Calculated properties

1. Ag$_{4}$Ba$_{4}$Li$_{2}$K$_{2}$Po$_{3}$Te$_{9}$ (#25): r2SCAN ρ$_{calc}$ 6.14 g/cc, energy relative to competing phases -1 meV atom⁻¹, E$_{coh}$ per atom 3.22 eV/atom, DOS at the Fermi level 0.11 per eV per atom